amorphous SiO2 surface with 1.4 free OH/nm², etch step (*O)3Si(OH) + HF(g) + H2O(g) → (*O)3SiF + H2O(g) + H2O(g) (HF replacing OH, with H2O as the proton's relay), Si center with Si-O distances of 1.62, 1.64, 1.64 and 1.66 Å before reaction, 1.62 Å bond cleaved, 1.45 nm² simulation cell
functional: r2SCAN+rVV10
remark: a lower adsorbed state, with the proton already passed, may exist; one patch of a glass that a learned potential made; one site of one small amorphous model; other bonds change too; the surface is metastable, as it has a lower form
vibrational zero-point correction to ΔE‡ with respect to the pre-reaction adsorption complex: -0.02 eV

otherwise clean Si(001)-2×1, reaction Ga(C2H5)2* → GaC2H5* + H* + C2H4(g) (β-hydride elimination; the group's β H atom goes to a surface Si atom that is three or more bonds from its site) at the two atoms of one dimer (Si-Ga(C2H5)2 and Si-H), 2.36 nm² cell
functional: r2SCAN+rVV10
remark: the surface rearranged as it relaxed
ΔZPE‡ from the initial state of the path: -0.13 eV

unrelaxed (coherent) Si0.5Ge0.5(001)-(2×1) layer with the in-plane lattice of Si, −2.0% strain, Cl-terminated surface, reaction SiCl2(g) + Cl* → SiCl3* (insertion in a surface bond) at a surface Si atom, 2.36 nm² surface cell
functional: r2SCAN+rVV10
remark: one random arrangement of the alloy
ΔE_ZPE of the intrinsic activation barrier (adsorbed state → TS): 0.00 eV
difference in zero-point energy between the transition state and the separated reactants: 0.02 eV
zero-point energy correction to the adsorption energy before reaction: 0.02 eV
difference in zero-point energy between the product and the separated reactants (product minus reactants): 0.07 eV